Compound, Functional, Remark, Result
"ring adsorbate cyclo[CH2CH2CH2CH2CH] on TiSi2 (C54)(131) (Si/Ti-terminated, a < b < c)", rev-vdW-DF2, -, shortest bond from adsorbate C to surface Si 1.97 Å; shortest bond from adsorbate H to surface Ti 2.04 Å; longest C-C bond length within the adsorbate 1.55 Å
dissociation of adsorbed CH3NH into CH3N* and H* on Al-terminated ZrAl3(110) (D0₂₃ structure), r²SCAN+rVV10//rev-vdW-DF2, not checked against measurements, reaction energy (each species adsorbed separately) 0.30 eV